Simulation summary

Crystal & Symmetry & Case & Theory & Remark & Result & experiment \\
\hline
Sb2STe2 & - & two-dimensional (2D) nanosheet & HSE06@PBE & - & theoretical electronic band gap 1.19 eV & - \\
TaNbN2 & C2 & -1.2% uniaxial strain along [100] & revTPSS & - & V/N 10.8 Å^3/atom & - \\
monoclinic CoNi3Si4 & Pm, No. 6 & at p = 4 GPa & WC & - & density of states within about 0.2 eV of the Fermi energy 0.287 states/eV per atom & - \\
tetragonal ordered Ge0.5Si2.5N4 & I-4, No. 82 & uniaxially strained by -3% along [110], zero transverse strain & GFN1-xTB (tight binding) & - & theoretical electronic band gap 4.04 eV & - \\
HfZrS4 & P-3m1 & +2.4% biaxial strain in the (0001) plane, other dimensions held & PBE+D3(BJ) & - & effective mass of electrons 0.79 m₀ & - \\
tetragonal ordered HgSe0.8Te0.2 & I-4m2, No. 119 & - & r2SCAN & - & V/N 30.8 Å^3/atom & - \\
monoclinic TiCl4 & P2/c, No. 13 & - & PBE+D3(BJ) & without LO-TO splitting & highest Γ-point phonon frequency 442 cm^-1 & - \\
trigonal InGaNSb & P3m1, No. 156 & - & SevenNet-0 (machine-learned potential) & doubtful: it relaxed to a cell whose proportions differ from the given one's by over 8% & c11 44.22 GPa; c12 33.33 GPa; c13 45.26 GPa; c33 80.80 GPa; c44 -7.73 GPa & - \\
hexagonal ordered W0.5Mo0.5Te2 & P-6m2, No. 187 & - & r2SCAN+rVV10 & - & effective mass of electrons 0.47 m₀ & - \\
monoclinic V2O5 & Cm, No. 8 & - & r2SCAN & doubtful & harmonic mean of the directional hole effective masses 1.657 m₀ & - \\
monoclinic Sc3GaAl2N6 & Cm, No. 8 & - & PBE & doubtful: it includes the strain energy of another functional's geometry & formation enthalpy -1.31 eV/atom & - \\
ScPb2TaO6 & Amm2 & -1% uniaxial strain along [001] & r2SCAN+rVV10 & - & V/N 13.6 Å^3/atom & - \\
orthorhombic TiWO5 & Amm2, No. 38 & biaxial ε∥ = +3.6%, (001) plane & PBEsol & - & a 3.896 angstrom; unit cell dimension b 3.938 angstrom; c-axis lattice parameter 12.41 angstrom; theoretical density 5.436 g/cm^3; mean nearest-neighbour distance 1.913 angstrom; minimum first-shell coordination distance d_min of W 1.815 angstrom & - \\
orthorhombic ScGa2N3 & Imm2, No. 44 & - & MACE-MPA-0+D3(BJ) (machine-learned potential) & - & V/N 12.3 Å^3/atom & - \\
trigonal RuMoN2 & P3m1, No. 156 & - & PET-OMat-S (machine-learned potential) & - & V/N 12.0 Å^3/atom & - \\
TaW & Cmmm & -4.5% uniaxial strain along [010] & r2SCAN & - & a 3.276 angstrom; unit cell dimension b 4.407 angstrom; c-axis lattice parameter 4.620 angstrom; theoretical density 18.16 g/cm^3; mean nearest-neighbour distance 2.746 angstrom; minimum first-shell coordination distance d_min of W 2.746 angstrom & - \\
Mo3CrN4 & P2/m & +3% biaxial strain in the (001) plane, other dimensions held & revPBE & doubtful & density of states within about 0.2 eV of the Fermi energy 0.566 states/eV per atom & - \\
Rb4Ca3CdCl12 & Im-3m & +1.5% uniaxial strain along [001] & LDA & - & V/N 28.2 Å^3/atom & - \\
trigonal WNb3Se4Te4 & P3m1, No. 156 & - & rVV10 & doubtful & density of states within about 0.4 eV of the Fermi energy 0.645 states/eV per atom & - \\
orthorhombic Al & Cmcm, No. 63 & - & LDA & - & N(EF) 0.398 states/eV per atom; avg. Fermi velocity vF 12.41 10⁵ m/s; energy relative to the face-centred cubic (fcc) structure 89.00 meV per atom & - \\
hexagonal Ru3Ir & P-6m2, No. 187 & - & PBEsol & - & V/N 13.5 Å^3/atom & - \\
RuRh & R-3m & - & PBEsol & - & theoretical density 12.63 g/cm^3; mean nearest-neighbour distance 2.660 angstrom; a 2.660 angstrom; c-axis lattice parameter 13.13 angstrom; average distance from the Rh site to its 12 nearest neighbors 2.667 angstrom & - \\
BaCa2F6 & P-3m1 & -1.6% biaxial strain in the (0001) plane & PBEsol & - & total energy per atom referenced to zero strain 3.357 meV per atom; avg. in-plane stress (+ = tension) -1.860 GPa & - \\
monoclinic Zr2As3NS12 & Pm, No. 6 & - & r2SCAN & - & effective mass of electrons 0.77 m₀ & - \\
monoclinic Na2Cu2WO6 & C2/m, No. 12 & - & HSE06 & - & net magnetic moment μ 0.00 μB per atom & - \\
rhombohedral Hf2CN & R-3m, No. 166 & in the unit cell of Ti2CN & rSCAN & - & theoretical electronic band gap 0.00 eV & - \\
MgSiO3 & C2/m & +4.5% biaxial strain in the (001) plane & PBEsol & - & effective mass of electrons 0.43 m₀ & - \\
trigonal Co2Ni2PbGe & P3m1, No. 156 & at p = 2.5 GPa & PBEsol & - & theoretical electronic band gap 0.00 eV & - \\
bcc Mg & - & - & PBEsol & - & theoretical density 1.797 g/cm^3; mean nearest-neighbour distance 3.078 angstrom; a 3.555 angstrom; shortest Mg nearest-neighbor distance 3.078 angstrom & Mg (phase not stated): density 1.74 g/cm³ (hexagonal) \\
cubic ordered Ge0.125Sn0.875 & P-43m, No. 215 & uniaxial [110] strain of -1.6% & SCAN & - & V/N 33.3 Å^3/atom & - \\
Si5C3 & Cm & -2.4% biaxial strain in the (001) plane & PBE & - & density of states within about 0.2 eV of the Fermi energy 0.114 states/eV per atom & - \\
trigonal ordered Ge1.5Si1.5N4 & P31c, No. 159 & biaxial ε∥ = +3%, (0001) plane & MACE-MPA-0 (machine-learned potential) & - & V/N 12.1 Å^3/atom & - \\